RPBE on rescaled r²SCAN geometries predicts that He_{i} in ditantalum nitride (P-31m) (another low site, He next to 4 Ta and 3 N, 1.44 Å from the nearest ideal Ta site) (remark: not checked against measurements) has a relative energy (above r2SCAN's most stable site, which has He next to 3 Ta and 3 N; without zero-point energy) of 0.20 eV.
r2SCAN predicts that He_{i} in tungsten (Pm-3n) (another low site, He next to 4 W, 1.61 Å from the nearest ideal W site) (remark: not checked against measurements) has a relative energy (above r2SCAN's most stable site, which has He next to 4 W; without zero-point energy) of 0.08 eV.
r²SCAN+rVV10 on rescaled r²SCAN geometries predicts that B_{i} in palladium silicide (P-62m) (another low site, B next to 6 Pd and 2 Si, host Si displaced off the lattice sites, 1.06 Å from the nearest ideal Si site) (remark: not checked against measurements) has a relative energy (above r2SCAN's most stable site, which has B next to 2 Si and 3 Pd; without zero-point energy) of 0.10 eV.
r2SCAN gives S_{i} in tantalum disilicide (P6222) (another low site, S next to 4 Si and 3 Ta, host Si displaced off the lattice sites, 0.83 Å from the nearest ideal Si site) (remark: not checked against measurements) a relative energy (above r2SCAN's most stable site, which has S next to 3 Si and 4 Ta, host Si displaced off the lattice sites; without zero-point energy) of 0.15 eV.
r2SCAN gives N_{i} in dimolybdenum carbide (Pbcn) (another low site, N next to 6 Mo and 2 C, 2.07 Å from the nearest ideal Mo site) (remark: not checked against measurements; the lowest interstitial has a host atom off its site, which may take a high barrier to reach) a relative energy (above r2SCAN's most stable site, which has N next to 6 Mo and 1 C, host C displaced off the lattice sites; without zero-point energy) of 0.07 eV.